Relaxed structures from a DFT study of W on Si's site at the C core of the 90° Shockley partial in SiC (F-43m)

They can include metastable forms and reference structures, such as a clean host or a free molecule. Learned potentials proposed many of the starting structures, and made any amorphous part.

The defect in the dipole's cell (C288Si287W, net moment 2 μB), relaxed in r2SCAN:
576
Lattice="15.0888 -15.1411 0.0158 16.9147 15.1411 -0.0209 0 0 12.3218" pbc="T T T"
Si 17.464 -12.3 0.018
C 12.052 -10.415 0.01
C 17.406 -10.421 0.023
Si 13.836 -9.779 0.009
C 8.431 -7.881 0.021
C 13.82 -7.883 0.009
C 19.162 -7.873 0.018
Si 15.609 -7.255 0.039
Si 20.922 -7.256 0.007
Si 10.224 -7.24 0.011
C 15.644 -5.359 0.007
C 20.933 -5.381 0.007
Si 22.705 -4.786 0.023
Si 6.599 -4.695 0.011
Si 12.086 -4.712 0.004
Si 17.434 -4.732 0.003
C 22.756 -2.9 0.024
C 27.846 -2.917 0.008
C 6.524 -2.805 0.005
C 12.192 -2.82 0.002
C 17.539 -2.843 0
Si 2.874 -2.198 0.011
Si 14.028 -2.181 0.01
C 2.616 -0.312 0.033
C 14.291 -0.301 0.008
Si 0.81 0.317 0.004
Si 6.051 0.359 0.017
C 16.277 2.216 -0.001
C 27.266 2.157 0.005
Si 18.079 2.845 -0.005
Si 29.043 2.829 -0.007
Si 12.824 2.902 0
C 18.152 4.735 0.001
C 23.545 4.682 0.029
C 12.867 4.767 0.005
Si 25.346 5.331 0.006
Si 14.629 5.38 0.002
Si 19.948 5.355 0.005
C 9.344 7.241 -0.003
C 14.637 7.257 0.005
C 19.964 7.253 0.002
Si 11.107 7.852 0.019
Si 16.4 7.889 0
Si 21.752 7.888 0.007
C 11.083 9.715 0.047
C 16.363 9.775 -0.004
C 21.729 9.789 -0.004
Si 12.829 10.355 0.006
Si 18.127 10.408 -0.007
C 18.03 12.297 -0.015
Si 14.471 12.907 -0.017
Si 10.914 0.502 0.138
Si 23.542 2.756 0.066
Si 24.525 -2.324 0.171
C 25.057 -0.5 0.607
Si 8.814 0.505 1.165
C 26.591 -0.493 1.316
C 9.408 -2.731 1.449
C 13.053 -12.935 1.546
C 14.74 -10.407 1.549
C 20.038 -10.372 1.533
C 11.125 -7.885 1.548
C 21.788 -7.884 1.541
Si 18.268 -7.252 1.548
C 12.964 -5.35 1.548
C 18.294 -5.37 1.543
C 7.547 -5.297 1.548
Si 20.07 -4.754 1.546
Si 9.364 -4.659 1.509
Si 14.77 -4.724 1.548
C 20.151 -2.869 1.54
C 14.877 -2.831 1.549
Si 16.696 -2.201 1.539
Si 11.336 -2.148 1.528
C 22.172 -0.382 1.489
C 16.936 -0.315 1.526
Si 18.761 0.312 1.498
Si 30.174 0.311 1.511
C 3.266 2.218 1.537
C 13.646 2.226 1.542
C 18.959 2.2 1.528
C 8.45 2.318 1.465
Si 20.793 2.805 1.534
Si 4.986 2.899 1.518
Si 10.201 2.948 1.524
Si 15.424 2.854 1.541
C 15.495 4.74 1.542
C 20.844 4.71 1.543
C 26.241 4.667 1.539
C 10.222 4.796 1.538
Si 6.703 5.399 1.509
Si 11.99 5.383 1.544
Si 17.274 5.37 1.541
C 17.289 7.26 1.541
Si 13.749 7.874 1.547
Si 19.069 7.891 1.54
C 13.715 9.75 1.548
C 19.04 9.786 1.536
Si 15.463 10.395 1.536
Si 20.819 10.43 1.535
C 15.371 12.28 1.524
Si 17.109 12.929 1.524
C 16.887 14.819 1.519
Si 14.816 -12.297 1.55
Si 11.129 -9.803 1.552
Si 16.51 -9.777 1.552
C 16.496 -7.887 1.564
Si 12.925 -7.252 1.55
Si 23.555 -7.294 1.552
Si 7.537 -7.23 1.561
C 23.546 -5.446 1.559
Si 25.295 -4.838 1.625
C 3.824 -2.815 1.555
Si 21.926 -2.273 1.554
Si 26.967 -2.329 1.555
Si 5.61 -2.147 1.568
C 5.338 -0.261 1.613
C 11.756 -0.296 1.59
Si 3.483 0.336 1.565
Si 13.498 0.337 1.561
Si 26.268 2.728 1.552
Si 22.651 5.329 1.568
C 11.991 7.245 1.556
C 22.661 7.252 1.55
C 25.265 -2.995 1.715
C 24.383 2.108 1.657
Si 23.92 0.232 1.869
C 9.092 -0.276 2.892
Si 8.599 -2.103 3.021
C 29.279 -0.336 3.011
Si 21.341 0.269 3.019
Si 27.402 0.265 2.963
Si 7.581 2.945 3.014
C 7.585 4.799 3.042
C 15.717 -12.928 3.089
Si 17.469 -12.293 3.092
C 12.05 -10.421 3.089
C 17.401 -10.408 3.087
Si 13.835 -9.782 3.087
Si 19.155 -9.764 3.081
C 8.437 -7.883 3.096
C 13.822 -7.886 3.086
C 19.14 -7.892 3.083
Si 15.608 -7.256 3.085
Si 20.903 -7.276 3.08
Si 10.231 -7.229 3.084
C 15.645 -5.364 3.084
C 20.907 -5.418 3.085
C 10.254 -5.301 3.071
Si 22.673 -4.846 3.092
Si 12.078 -4.701 3.087
Si 17.432 -4.735 3.083
Si 6.649 -4.637 3.093
C 22.678 -3.02 3.089
C 27.85 -2.903 3.102
C 12.163 -2.802 3.096
C 17.536 -2.847 3.08
C 6.645 -2.671 3.092
Si 2.866 -2.202 3.089
Si 14.022 -2.185 3.09
Si 19.327 -2.223 3.077
C 2.623 -0.313 3.087
C 14.295 -0.302 3.111
C 19.547 -0.335 3.056
Si 0.823 0.32 3.07
Si 10.863 0.349 3.091
Si 16.104 0.326 3.086
C 11.015 2.239 3.059
C 16.284 2.214 3.078
C 21.657 2.157 3.096
C 27.243 2.164 3.065
C 5.827 2.347 3.068
Si 18.085 2.842 3.073
Si 29.033 2.819 3.06
Si 12.788 2.86 3.076
C 12.846 4.739 3.083
C 18.157 4.736 3.078
C 23.544 4.682 3.129
Si 25.349 5.329 3.086
Si 9.347 5.399 3.073
Si 14.618 5.365 3.082
Si 19.954 5.358 3.082
C 14.629 7.246 3.085
C 9.346 7.252 3.082
C 19.973 7.264 3.08
Si 11.112 7.848 3.102
Si 16.396 7.883 3.081
Si 21.766 7.905 3.085
C 11.094 9.7 3.129
C 16.36 9.77 3.076
C 21.76 9.828 3.075
Si 12.829 10.359 3.094
Si 18.123 10.405 3.074
C 18.025 12.293 3.064
Si 14.466 12.917 3.056
Si 6.016 0.497 3.216
Si 23.532 2.757 3.185
Si 24.358 -2.348 3.267
C 23.845 -0.514 3.732
Si 8.107 0.509 4.251
C 22.305 -0.502 4.404
C 26.734 -0.38 4.547
C 13.038 -12.939 4.622
Si 14.81 -12.302 4.628
C 14.736 -10.41 4.629
C 20.036 -10.369 4.628
Si 11.147 -9.78 4.629
Si 16.508 -9.78 4.623
C 11.135 -7.872 4.622
C 16.493 -7.89 4.607
C 21.79 -7.882 4.617
Si 18.265 -7.257 4.618
Si 23.555 -7.284 4.636
Si 7.536 -7.232 4.635
Si 12.93 -7.247 4.623
C 18.289 -5.377 4.624
C 23.548 -5.429 4.644
C 7.546 -5.301 4.632
C 12.97 -5.35 4.621
Si 20.063 -4.768 4.623
Si 9.361 -4.662 4.622
Si 14.773 -4.724 4.622
C 20.137 -2.893 4.621
C 3.807 -2.834 4.623
C 14.884 -2.835 4.623
C 9.4 -2.733 4.619
Si 21.908 -2.329 4.611
Si 26.961 -2.272 4.632
Si 11.292 -2.151 4.65
Si 16.698 -2.202 4.621
Si 5.575 -2.148 4.628
C 16.939 -0.316 4.621
Si 3.42 0.328 4.645
Si 13.434 0.348 4.645
Si 18.742 0.316 4.603
Si 30.153 0.309 4.57
C 3.259 2.218 4.618
C 13.635 2.228 4.619
C 18.948 2.206 4.617
C 8.44 2.319 4.55
Si 20.774 2.82 4.621
Si 26.338 2.807 4.637
Si 4.982 2.904 4.619
Si 10.195 2.902 4.598
Si 15.422 2.851 4.616
C 15.492 4.737 4.621
C 20.837 4.72 4.627
C 26.277 4.712 4.622
C 10.217 4.767 4.609
Si 22.644 5.341 4.648
Si 6.704 5.398 4.592
Si 11.985 5.372 4.626
Si 17.273 5.366 4.619
C 11.989 7.237 4.638
C 17.288 7.256 4.62
C 22.658 7.259 4.629
Si 13.749 7.868 4.627
Si 19.068 7.886 4.62
C 13.717 9.742 4.627
C 19.036 9.779 4.614
Si 15.463 10.396 4.615
Si 20.814 10.42 4.614
C 15.37 12.285 4.602
Si 17.11 12.93 4.601
C 16.889 14.822 4.583
Si 25.304 -4.826 4.683
C 25.28 -2.974 4.739
C 5.165 -0.287 4.682
C 11.574 -0.266 4.694
C 24.556 2.142 4.741
Si 24.989 0.259 4.954
C 7.826 -0.285 5.962
Si 21.513 0.26 6.048
C 19.162 -7.873 6.148
Si 15.609 -7.254 6.133
C 10.267 -5.327 6.149
Si 8.318 -2.138 6.094
C 19.634 -0.337 6.103
C 29.361 -0.341 6.125
Si 27.567 0.263 6.081
C 21.689 2.158 6.137
C 5.876 2.254 6.145
Si 7.589 2.933 6.102
C 7.581 4.789 6.128
Si 9.346 5.387 6.148
C 18.03 12.297 6.146
Si 14.471 12.907 6.143
C 15.71 -12.932 6.169
Si 17.464 -12.3 6.165
C 12.052 -10.415 6.171
C 17.406 -10.421 6.153
Si 13.836 -9.779 6.17
Si 19.155 -9.749 6.158
C 8.43 -7.881 6.173
C 13.82 -7.882 6.166
Si 20.922 -7.256 6.155
Si 10.224 -7.24 6.157
C 15.644 -5.359 6.164
C 20.933 -5.381 6.165
Si 22.705 -4.786 6.182
Si 6.599 -4.695 6.172
Si 12.086 -4.712 6.16
Si 17.434 -4.732 6.164
C 22.756 -2.9 6.184
C 27.846 -2.917 6.168
C 6.524 -2.805 6.167
C 12.192 -2.82 6.159
C 17.539 -2.842 6.162
Si 2.874 -2.198 6.172
Si 14.029 -2.181 6.156
Si 19.339 -2.22 6.153
C 2.616 -0.312 6.193
C 14.291 -0.301 6.16
Si 0.81 0.317 6.164
Si 16.092 0.329 6.15
Si 6.051 0.359 6.178
C 16.277 2.216 6.158
C 27.267 2.157 6.166
C 11.072 2.347 6.154
Si 18.079 2.845 6.155
Si 23.542 2.756 6.225
Si 29.043 2.829 6.155
Si 12.824 2.902 6.16
C 18.152 4.735 6.161
C 23.545 4.682 6.188
C 12.867 4.767 6.166
Si 25.346 5.331 6.164
Si 14.629 5.38 6.163
Si 19.948 5.355 6.165
C 9.344 7.241 6.158
C 14.637 7.257 6.167
C 19.964 7.253 6.163
Si 11.107 7.852 6.18
Si 16.4 7.889 6.161
Si 21.752 7.888 6.167
C 11.083 9.715 6.208
C 16.363 9.775 6.157
C 21.729 9.789 6.157
Si 12.829 10.355 6.166
Si 18.127 10.408 6.154
Si 24.525 -2.324 6.331
Si 10.914 0.502 6.299
C 25.057 -0.5 6.767
Si 8.814 0.505 7.327
C 26.591 -0.495 7.476
C 16.556 -7.932 7.596
C 9.409 -2.732 7.61
C 22.173 -0.381 7.65
C 8.45 2.318 7.627
C 13.05 -12.94 7.707
Si 14.814 -12.302 7.71
C 14.737 -10.411 7.709
C 20.033 -10.369 7.691
Si 11.12 -9.809 7.711
Si 16.519 -9.804 7.689
C 11.099 -7.889 7.696
C 21.782 -7.883 7.698
Si 12.891 -7.257 7.693
Si 18.296 -7.251 7.686
Si 23.551 -7.294 7.711
Si 7.538 -7.231 7.719
C 12.963 -5.351 7.707
C 18.298 -5.366 7.704
C 23.545 -5.446 7.719
C 7.548 -5.298 7.708
Si 20.074 -4.751 7.705
Si 9.365 -4.661 7.669
Si 14.763 -4.694 7.691
C 20.154 -2.866 7.7
C 3.824 -2.815 7.716
C 14.872 -2.806 7.698
Si 21.928 -2.271 7.714
Si 26.967 -2.331 7.715
Si 16.698 -2.192 7.698
Si 5.61 -2.146 7.729
Si 11.337 -2.149 7.687
C 11.757 -0.298 7.75
C 16.936 -0.309 7.686
Si 3.482 0.339 7.725
Si 13.5 0.335 7.718
Si 18.762 0.316 7.659
Si 30.173 0.308 7.672
C 3.263 2.223 7.693
C 13.647 2.225 7.701
C 18.96 2.203 7.689
Si 26.265 2.724 7.712
Si 20.794 2.806 7.694
Si 4.984 2.901 7.677
Si 10.201 2.947 7.686
Si 15.425 2.854 7.701
C 15.495 4.74 7.703
C 20.844 4.71 7.703
C 26.236 4.664 7.699
C 10.221 4.796 7.699
Si 22.651 5.329 7.728
Si 6.699 5.401 7.668
Si 11.99 5.382 7.705
Si 17.274 5.37 7.702
C 11.99 7.244 7.717
C 17.29 7.26 7.702
C 22.663 7.252 7.71
Si 13.749 7.874 7.708
Si 19.07 7.891 7.701
C 13.714 9.75 7.709
C 19.04 9.787 7.697
Si 15.463 10.395 7.697
Si 20.82 10.43 7.696
C 15.371 12.28 7.684
Si 17.109 12.928 7.684
C 16.887 14.819 7.679
Si 25.294 -4.838 7.786
C 5.337 -0.259 7.774
C 24.381 2.107 7.817
C 25.265 -2.995 7.875
Si 23.921 0.232 8.029
C 9.093 -0.277 9.054
Si 27.398 0.259 9.124
C 15.715 -12.93 9.25
C 12.027 -10.446 9.25
C 17.398 -10.409 9.248
Si 13.807 -9.815 9.249
Si 19.152 -9.762 9.242
C 13.682 -7.939 9.247
C 19.138 -7.889 9.243
W 15.598 -7.253 9.245
Si 20.903 -7.275 9.241
Si 10.224 -7.232 9.245
C 20.908 -5.416 9.246
C 10.254 -5.303 9.232
C 15.654 -5.22 9.245
Si 12.079 -4.703 9.248
Si 17.455 -4.698 9.244
C 17.552 -2.819 9.241
Si 2.866 -2.2 9.25
Si 19.336 -2.21 9.238
Si 8.6 -2.104 9.182
C 2.623 -0.31 9.248
C 19.552 -0.326 9.217
C 29.277 -0.338 9.172
Si 0.823 0.319 9.231
Si 16.104 0.33 9.246
Si 21.344 0.272 9.179
C 11.016 2.238 9.22
C 16.285 2.217 9.239
C 27.235 2.154 9.225
C 5.823 2.35 9.229
Si 18.086 2.844 9.234
Si 29.022 2.805 9.221
Si 7.579 2.946 9.175
Si 12.79 2.858 9.237
C 12.847 4.737 9.244
C 18.158 4.737 9.239
C 7.581 4.801 9.203
Si 25.346 5.327 9.247
Si 9.344 5.399 9.234
Si 14.618 5.365 9.243
Si 19.955 5.359 9.243
C 14.629 7.246 9.246
C 9.342 7.252 9.243
C 19.975 7.265 9.241
Si 16.396 7.883 9.242
Si 21.768 7.905 9.246
C 16.36 9.77 9.237
C 21.761 9.828 9.236
Si 18.124 10.406 9.235
C 18.025 12.294 9.225
Si 14.465 12.915 9.217
Si 17.467 -12.294 9.253
C 8.433 -7.885 9.257
Si 22.673 -4.846 9.253
Si 6.651 -4.638 9.254
C 22.679 -3.019 9.25
C 27.849 -2.904 9.263
C 12.164 -2.803 9.257
C 6.646 -2.67 9.253
Si 14.022 -2.179 9.251
C 14.296 -0.298 9.272
Si 10.865 0.348 9.252
C 21.658 2.159 9.257
Si 23.531 2.757 9.346
C 23.542 4.681 9.289
Si 11.109 7.847 9.263
C 11.092 9.7 9.29
Si 12.828 10.358 9.255
Si 24.359 -2.348 9.428
Si 6.014 0.499 9.376
C 23.846 -0.514 9.892
Si 8.107 0.51 10.411
C 22.307 -0.501 10.565
C 26.734 -0.383 10.71
Si 30.152 0.306 10.732
C 8.439 2.32 10.71
C 16.889 14.822 10.745
C 13.036 -12.943 10.783
Si 14.808 -12.308 10.79
C 14.733 -10.415 10.79
C 20.031 -10.365 10.792
Si 11.139 -9.786 10.792
Si 16.516 -9.807 10.808
C 11.108 -7.876 10.796
C 21.784 -7.881 10.783
Si 12.897 -7.252 10.802
Si 18.292 -7.255 10.802
Si 23.552 -7.284 10.798
Si 7.537 -7.233 10.799
C 12.969 -5.351 10.784
C 18.293 -5.373 10.785
C 23.547 -5.429 10.806
C 7.547 -5.301 10.794
Si 20.067 -4.765 10.785
Si 25.303 -4.827 10.845
Si 9.362 -4.663 10.784
Si 14.766 -4.695 10.801
C 20.14 -2.89 10.782
C 3.807 -2.833 10.784
C 14.879 -2.811 10.796
C 9.402 -2.734 10.78
Si 21.911 -2.328 10.773
Si 26.961 -2.274 10.794
Si 11.294 -2.152 10.812
Si 16.7 -2.193 10.784
Si 5.575 -2.147 10.789
C 5.164 -0.285 10.843
C 16.939 -0.31 10.783
Si 3.419 0.33 10.807
Si 13.436 0.346 10.809
Si 18.743 0.319 10.764
C 3.256 2.223 10.784
C 13.636 2.227 10.782
C 18.948 2.208 10.778
Si 20.774 2.821 10.782
Si 26.335 2.804 10.798
Si 4.979 2.907 10.781
Si 10.195 2.902 10.759
Si 15.422 2.85 10.778
C 15.493 4.737 10.782
C 20.837 4.721 10.788
C 26.271 4.708 10.784
C 10.217 4.767 10.769
Si 22.644 5.341 10.81
Si 6.701 5.399 10.755
Si 11.984 5.372 10.787
Si 17.274 5.367 10.78
C 11.989 7.237 10.799
C 17.289 7.256 10.781
C 22.66 7.258 10.791
Si 13.748 7.868 10.788
Si 19.068 7.886 10.781
C 13.717 9.742 10.788
C 19.036 9.78 10.774
Si 15.462 10.396 10.777
Si 20.814 10.421 10.775
C 15.369 12.285 10.763
Si 17.11 12.93 10.763
C 16.553 -7.936 10.897
C 25.279 -2.975 10.901
C 11.576 -0.267 10.855
C 24.554 2.14 10.903
Si 24.988 0.257 11.115
C 7.826 -0.285 12.121
Si 21.514 0.26 12.21
Si 27.567 0.263 12.242
C 15.71 -12.932 12.332
Si 19.155 -9.749 12.328
C 10.267 -5.327 12.314
Si 19.339 -2.22 12.314
Si 8.318 -2.138 12.254
C 19.634 -0.337 12.263
C 29.361 -0.341 12.288
Si 16.092 0.329 12.315
C 21.688 2.158 12.299
C 5.876 2.254 12.305
C 11.072 2.347 12.314
Si 7.589 2.933 12.263
C 7.581 4.789 12.288
Si 9.346 5.387 12.308
